Calculated properties

- C2 Cu1 Nb4 S4 (P3m1): r2SCAN+rVV10 unscreened Drude plasma energy 3.46 eV, lowest unscreened intraband plasma energy over electric-field directions 0.73 eV, first (lowest) plasmon energy 21.89 eV, solar absorptance α_s (opaque) 54 %, T_lum (film thickness 10 nm) 34 %, hyperbolic bandwidth 0.25 eV
- Ca1 Cu1 Ga1 La1 (F-43m): DFT (r2SCAN) unscreened Drude plasma energy 4.33 eV, first (lowest) plasmon energy 11.18 eV, solar absorptance α_s (opaque) 43 %, T_lum (film thickness 10 nm) 21 %, average imaginary part of the interband relative permittivity (800–2500 nm) 23
- As1 In8 (I4/mmm): DFT (r2SCAN) unscreened Drude plasma energy 6.62 eV, lowest unscreened intraband plasma energy over electric-field directions 6.33 eV, first (lowest) plasmon energy 11.12 eV, localized surface plasmon resonance quality factor −ε_1/ε_2 at 633 nm 1.4, solar absorptance α_s (opaque) 16 %, T_lum (film thickness 10 nm) 13 %
- Fe1 Hf1 (Pm-3m): DFT (r2SCAN) unscreened Drude plasma energy 3.59 eV, first (lowest) plasmon energy 18.93 eV, solar absorptance α_s (opaque) 47 %, T_lum (film thickness 10 nm) 24 %, average imaginary part of the interband relative permittivity (800–2500 nm) 29